Simulation summary

[BEEF-vdW] 2H-NbS₂, +2.4% equibiaxial strain in (0001), other strain components zero: density of states within about 0.2 eV of the Fermi level = 1.042 states/eV per atom, energy relative to the unstrained cell = 15.19 meV/atom, mean in-plane stress, positive in tension = 4.748 GPa
[HSE06] hexagonal Pd₅Ru (No. 189): density of states within about 0.2 eV of the Fermi level = 1.156 states/eV per atom
[PBEsol] orthorhombic CuMgO₂ (No. 67): formation energy = -1.71 eV/atom
[r²SCAN+SOC] rhombohedral Ga₂In₂N₃Sb (No. 160): volume = 17.2 Å³/atom